RPBE run on Ni2Ru(310) slab (No. 12), slab: large finished: RPBE ΔE_ads(*F) = -0.006 eV
RPBE run on ZrAgCd (P63/mmc), (11-20) surface, slab: large finished: RPBE ΔE_ads(*F) = -1.94 eV
RPBE run on FeB-type ZrGe(210) slab, slab: large finished: RPBE ΔE_ads(*F) = -1.518 eV
RPBE run on Zr3Ga5(111) slab (No. 63), slab: large finished: RPBE ΔE_ads(*F) = -1.75 eV